At the PET-MAD-S 1.6 (machine-learned potential) level, a CaRuGa2(11-20) slab (R-3m) (10.5 Å thin film) shows a specific surface energy of 1.36 J/m^2.
According to HSE06, a Na4CdAs2(11-20) slab (R-3m) (10.2 Å thin film) has a calculated bandgap energy of 1.06 eV.
At the MACE-MPA-0 (machine-learned potential) level, Fe2Rh3Cu (P-3m1) shows a bulk elastic modulus of 192 GPa.
According to PBEsol, Ba substituting for Gd in Gd2C3 (I-43d) (6.25% Ba) has a length of lattice vector a of 8.302 Å, a mean dopant–neighbour distance over the 9 closest atoms of 2.868 Å and a volume change per atom of 2.916 %.
At the r2SCAN level, BaMgZn2Al2 (P-3m1) shows a length of lattice vector a of 4.464 Å and a lattice constant c of 7.949 Å.
At the TM level, the (010) surface of TlFeBr3 (Pnma) (7.6 Å film) shows a largest on-site spin moment of 3.387 Bohr magnetons.
At the HSE06 level, neutral Ga_i in Cr3GaTiSe8 (R3m) (supercell size: 26 atoms) shows a calculated energy separation between the highest filled and lowest empty states of 0.000 eV, a net spin magnetic moment per cell of 19 Bohr magnetons and a largest on-site spin moment of 3.203 Bohr magnetons.
According to SCAN+rVV10, a Mg3Ir2RhIn3(10-10) slab (P-62m) (13.2 Å thin film) has a N(E) within ~0.2 eV of EF of 0.422 states/eV per atom.